Hg substituting for Zn in CaZnF5 (space group C2/c) (1 in 4) was studied in HSE06, where its ΔE<sub>sub</sub> equals 1.1 eV.
Within BLYP, Ba2Cu4Zn5 (space group C2/m) is found to have a near-Fermi-level density of states (DOS, window half-width ≈ 0.4 eV) of 0.444 states/eV per atom.
Within LDA, the (110) surface of CaSc4Ni5 (space group P4/mmm) (9.0 Å film) is found to have a workfunction of 3.4 eV.
Within HSE06+D3(BJ), the neutral V<sub>Se</sub> defect (site 2 of 3) in Ta<sub>2</sub>Mo<sub>2</sub>S<sub>5</sub>Se<sub>3</sub> (space group P3m1) (cell size N<sub>atoms</sub> = 48) (remark: doubtful: the cells may differ in a second way, such as a distortion that only some of them made, so their differences needn't come from the stated change) is found to have a near-Fermi-level density of states (DOS, window half-width ≈ 0.4 eV) of 0.306 states/eV per atom.
Within PBEsol, NiIn<sub>2</sub> (100) (space group Fddd) (t<sub>film</sub> = 7.9 Å) is found to have a workfunction of 4.1 eV.
MgV<sub>2</sub>Cl<sub>6</sub> (space group C2/m) was studied in r2SCAN (remark: not the ground state), where its magnetization M equals 0.7 Bohr magnetons per atom.
Within EV93, a sheet of BeTlSbCl6 (space group P3) (1 layer) (remark: doubtful) is found to have an electron affinity of 1.5 eV.
Fe<sub>5</sub>CoPt<sub>4</sub> (space group Pmmm) was studied in r2SCAN, where its longitudinal wave velocity of the polycrystalline aggregate equals 4.743 km/s, its isotropic aggregate V<sub>S</sub> equals 2.322 km/s and its θ<sub>D</sub>^el equals 326.2 K.
Within AFQMC, K<sub>2</sub>TlCl<sub>3</sub> (space group Immm) is found to have an E<sub>coh</sub> per atom of 3.231 eV atom⁻¹.
Within LDA, the neutral V<sub>In</sub> defect in Sc<sub>3</sub>In<sub>2</sub>AlN<sub>6</sub> (space group P-3m1) (cell size N<sub>atoms</sub> = 36) (remark: doubtful) is found to have a M<sub>tot</sub> per cell of 0.028 μ_B and a largest local spin magnetic moment μ<sub>spin</sub> of 0.006 μ_B.
Within vdW-DF2, BaCa<sub>2</sub>P<sub>2</sub> (10-11) (space group P-3m1) (t<sub>film</sub> = 7.2 Å) is found to have an electron affinity of 2.4 eV.
Within BEEF-vdW, the neutral Sc<sub>i</sub> defect in Sc<sub>3</sub>Ge<sub>2</sub> (space group R-3) (cell size N<sub>atoms</sub> = 30) is found to have a near-Fermi-level density of states (DOS, window half-width ≈ 0.4 eV) of 0.804 states/eV per atom.
TiNbCN (space group P4mm) was studied in r2SCAN, where its near-Fermi-level density of states (DOS, window half-width ≈ 0.4 eV) equals 0.407 states/eV per atom.
The neutral V<sub>Sc</sub> defect in YScSb<sub>2</sub> (space group P-3m1) (36 atoms per supercell, pure elements as reference) was studied in mBEEF (remark: doubtful: it includes the strain energy of another functional's geometry), where its E<sub>f</sub> equals 4.4 eV.
NaZn<sub>2</sub>GaO<sub>4</sub> (space group I-42m) was studied in PBEsol, where its elastic stiffness c33 equals 109.6 GPa, its elastic stiffness c44 equals 62.60 GPa, its max. Γ phonon freq. (computed cell) equals 629.7 cm⁻¹, its Hill-averaged Poisson ratio equals 0.362, its longitudinal wave velocity of the polycrystalline aggregate equals 5.749 km/s and its isotropic aggregate V<sub>S</sub> equals 2.674 km/s.
CaCoMnGe<sub>2</sub> (space group I-4m2) was studied in WC, where its magnetization M equals 0.5 Bohr magnetons per atom.